crystal & space group & case & functional & remark & result \\
\hline
YCuSnS3 & P21/m & - & DFT (r2SCAN) & - & formation energy -1.24 eV per atom \\
ZrTaNi4Te6 & Pm & - & optB88-vdW & - & density of states within about 0.4 eV of the Fermi level 0.729 states/eV per atom \\
trigonal Hf$_{2}$TaSe$_{3}$Te$_{3}$ & P3m1 & - & DFT (LDA) & doubtful: it includes the strain energy of another functional's geometry & formation energy -0.86 eV per atom \\
In4S2Se3Te & Pm & at 3 GPa & r2SCAN+D3(BJ) & - & onset of strong absorption (10 per μm) 2.121 eV; reflectance at 589 nm 31.77 %; refractive index at 589 nm 3.519; extinction coefficient at 589 nm 0.458; refractive index at 193 nm 1.932; extinction coefficient at 193 nm 2.070 \\
laitakarite (Bi$_{4}$Se$_{3}$) & - & under biaxial strain of +2% in the (10$\bar{1}$0) plane & rVV10 & - & energy relative to the unstrained cell 3.633 meV/atom; mean in-plane stress, positive in tension 0.956 GPa \\
monoclinic YScTi$_{4}$Co$_{2}$ & Pm & at 2.5 gigapascals & DFT (r2SCAN) & - & volume 17.4 Å³ per atom \\
orthorhombic Fe$_{2}$Co$_{3}$PtNi$_{2}$ & Cmmm & - & DFT-PBEsol & - & Poisson's ratio (Hill average) 0.297; longitudinal speed of sound in a polycrystal 5.865 km/s; transverse speed of sound in a polycrystal 3.152 km/s; elastic Debye temperature 467.2 K \\
RbSc2TlSe4 & P-6m2 & on the lattice of RbY2TlSe4 & hybrid DFT (HSE06) & - & theoretical band gap 2.12 eV \\
monoclinic TaMo & C2/m & - & hybrid DFT (HSE06) & - & volume 16.6 Å³ per atom \\
trigonal VPt$_{4}$Si$_{5}$ & P3m1 & - & RPA@r2SCAN & - & formation energy -0.41 eV per atom \\
orthorhombic LiZn$_{2}$ScO$_{4}$ & Ama2 & - & DFT-PBEsol & doubtful & hole mass (harmonic mean over directions) 3.463 m_e \\
hexagonal YAuO$_{2}$ & P6$_{3}$/mmc & +1% equibiaxial strain in (0001), other strain components zero & HSE06@PBE & - & theoretical band gap 3.46 eV \\